When an O atom (bonded to 1 In and 2 Ga; 3.29 Å from the defect) at interstitial H (charge -1; as H on metal; nearest metals Ga at 1.7 Å, In at 2.2 Å, Ga at 2.8 Å, Zn at 2.9 Å and In at 3.0 Å) in amorphous In-Ga-Zn oxide (In:Ga:Zn = 2:3:1) is calculated with HSE06 on r²SCAN geometries (remark: such values missed their lab check; a learned potential made the glass; usually not the lowest form at this charge; includes a lasting rearrangement of the glass), the quadrupole coupling C_Q of ¹⁷O is 5.10 MHz.
We ran LAK on r²SCAN geometries on an O atom (bonded to 2 Ga and 1 Zn; 3.50 Å from the defect) at interstitial H (charge +1; as a hydroxyl; nearest metals Ga at 2.4 Å, Ga at 2.6 Å, In at 2.6 Å, Zn at 2.8 Å and In at 3.3 Å) in amorphous In-Ga-Zn-O (In:Ga:Zn = 1:4:1) (remark: such values missed their lab check; a learned potential made the glass; includes a lasting rearrangement of the glass) and found that its quadrupole coupling C_Q of ¹⁷O is 2.81 MHz.
When an O atom (bonded to 3 Zn; 3.80 Å from the defect) at interstitial H (charge -1; as a hydroxyl; nearest metals Zn at 2.2 Å, Zn at 2.5 Å, Zn at 2.6 Å, In at 2.8 Å and In at 2.9 Å) in amorphous In-Zn oxide (In:Zn = 1:2) is calculated with r2SCAN meta-GGA (remark: such values missed their lab check; a learned potential made the glass; it may ionize in a larger cell; metals trap two of the electrons, and in HSE06 such forms are almost never as stable as charge +1), the quadrupole coupling C_Q of ¹⁷O is 3.81 MHz and the field-gradient asymmetry η is 0.68.
When an O atom (bonded to 4 Zn; 2.58 Å from the defect) at interstitial H (charge -1; as a hydroxyl; nearest metals Zn at 2.4 Å, Zn at 2.5 Å, Zn at 2.6 Å, Zn at 2.6 Å and Zn at 2.8 Å) in amorphous Ga-Zn mixed oxide with a molar Ga-to-Zn ratio of 1:5 is calculated with r2SCAN meta-GGA (remark: such values missed their lab check; a learned potential made the glass; it may ionize in a larger cell; metals trap two of the electrons, and in HSE06 such forms are almost never as stable as charge +1; includes a lasting rearrangement of the glass), the quadrupole coupling C_Q of ¹⁷O is 1.58 MHz and the field-gradient asymmetry η is 0.14.
When an O atom (bonded to 2 Ga and 2 Zn; 3.69 Å from the defect) at an O vacancy (charge 0; the missing O was bonded to 3 Ga; nearest metals Ga at 1.4 Å, Ga at 1.6 Å, Ga at 2.0 Å, Zn at 3.4 Å and Ga at 3.5 Å) in amorphous Ga-Zn oxide (Ga:Zn = 2:1) is calculated with r2SCAN meta-GGA (remark: such values missed their lab check; a learned potential made the glass), the quadrupole coupling C_Q of ¹⁷O is -4.13 MHz and the field-gradient asymmetry η is 0.61.
We ran HSE06 on r²SCAN geometries on an O atom (bonded to 1 In and 2 Zn at 1.85 to 2.06 Å) in amorphous In-Ga-Zn-O (In:Ga:Zn = 2:1:3) (pristine structure from quench run 6) (remark: such values missed their lab check; a learned potential made the glass) and found that its quadrupole coupling C_Q of ¹⁷O is 5.34 MHz.
We ran LAK on r²SCAN geometries on an O atom (bonded to 3 Ga; 2.80 Å from the defect) at interstitial H (charge -1; as a hydroxyl; nearest metals Ga at 2.4 Å, Ga at 2.5 Å, Ga at 2.5 Å, Ga at 2.7 Å and Ga at 2.9 Å) in amorphous Ga-Zn mixed oxide with a molar Ga-to-Zn ratio of 5:1 (remark: such values missed their lab check; a learned potential made the glass; metals trap two of the electrons; includes a lasting rearrangement of the glass) and found that its quadrupole coupling C_Q of ¹⁷O is 5.20 MHz.
We ran HSE06 on r²SCAN geometries on an O atom (bonded to 3 In and 1 Ga at 1.86 to 2.35 Å) in amorphous In-Ga-Zn-O (In:Ga:Zn = 3:1:1) (pristine structure from quench run 7) (remark: such values missed their lab check; a learned potential made the glass) and found that its quadrupole coupling C_Q of ¹⁷O is -2.61 MHz.